Calculated properties

Formula, Space group, Functional, Volume per atom [A^3/atom]
Na2Er2O(BO3)2, P21/c, DFT-r2SCAN, 11
BaGa2PaBr8, P2/m, r²SCAN+rVV10, 37
MgPt2Zn3, P6/mmm, DFT-r2SCAN, 17
Ba2Zn3GaGe4, P-4m2, DFT-r2SCAN, 22
Ca2Zn2Sn, Immm, DFT-r2SCAN, 24
La2RhCu3, Pmm2, DFT-r2SCAN, 21
Rb6GeBr8, R-3, r²SCAN+rVV10, 37
CeTeCl, Pnma, r²SCAN+rVV10, 28
Sc2Rh2Ga, Immm, DFT-r2SCAN, 17
NpF3, P63/mmc, r²SCAN+U, 13
L10 TiGa, -, DFT-r2SCAN, 15
Rb2ZnPd2O6, C2/m, DFT-r2SCAN, 14